First-principles data

| Crystal | Case | Method | Remark | Result |
|---|---|---|---|---|
| fluorinated bixbyite Y2O3(111), with 9.3 F per nm² | surface Y atom (bonded to 3 O and 3 F; 1.0 Å below the surface's top heavy atom; one of 2 alike) | HSE06 ΔSCF on r2SCAN+rVV10 geometries | its lab check passed, but had no case like this; one of several forms of this termination; its calibration, in a metal, may not carry over; less sure for a transition metal in a compound | core-level Y 3d5/2 binding energy (from the vacuum level, calibrated to one measured line) 162.52 eV |
| α-cristobalite SiO2(101) with 4.9 single silanols per nm² | Y atom (in Cl3H2HfO2Y; bonded to 2 O, and to 4 O of the surface) of the adsorbed product of the step Y-O-H* + HfCl4 → Y-O-HfCl3* + HCl (earlier: YCp3 binds at O-H and loses Cp as CpH, then H2O replaces the grafted group's Cp with OH, releasing CpH (twice)), coverage 0.61 per nm² | HSE06 ΔSCF on r2SCAN+rVV10 geometries | its lab check passed, but had no case like this; one OH had gained or lost an atom beforehand, which the equation doesn't show; its calibration, in a metal, may not carry over; the product may have lower forms; less sure for a transition metal in a compound | core-level Y 3d5/2 binding energy (from the vacuum level of the adsorbate-free surface, calibrated to one measured line) 163.71 eV |